Simulation summary

At the GGA-PBEsol level, KYS2 (No. 166) shows a bulk modulus B0 of 47 GPa.
At the PET-OMAD-S (machine-learned potential) level, KSnAs (No. 186) shows a bulk modulus B0 of 27 GPa.
According to GGA-PBEsol, AlBPSb (No. 156) (+2.4% uniaxial strain along [0001]) has a bulk modulus B0 of 83 GPa.
At the GGA-PBEsol level, AlN (No. 216) shows a bulk modulus B0 of 201 GPa. In experiments on AlN (P63mc), the bulk modulus is 201 GPa.
According to GGA-PBEsol, ZrScRu2 (No. 123) has a bulk modulus B0 of 182 GPa.
At the GGA-PBEsol level, YRu2P2 (I4/mmm) shows a bulk modulus B0 of 182 GPa.
At the PET-OMAD-S (machine-learned potential) level, TiOS (No. 198) shows a bulk modulus B0 of 151 GPa.
According to r²SCAN, TiTaW2 (Cmm2) has a bulk modulus B0 of 219 GPa.
At the GGA-PBEsol level, Al3GaN4 (No. 115) shows a bulk modulus B0 of 199 GPa.
According to GGA-PBEsol, NbRuRhAl (No. 99) has a bulk modulus B0 of 228 GPa.
At the GGA-PBE level, rock-salt HfC (Fm-3m) shows a bulk modulus B0 of 241 GPa. In experiments on it, the bulk modulus is 241 GPa (298 K).
According to AM05, K (Fm-3m) has a bulk modulus B0 of 3 GPa. When K (Im-3m) is measured, the bulk modulus is 3.2 GPa (isothermal).